Calculated properties

| Crystal | Case | Theory | N↑ − N↓ summed over all Fe atoms [electrons] | N↑ − N↓ summed over all Ge atoms [electrons] |
|---|---|---|---|---|
| diamond-cubic Ge | Fe on a lattice site, at the measured lattice, charge -2, spin 2, about D2d symmetry | DD-PBE0 on HSE06 geometries | 3.22 | 0.78 |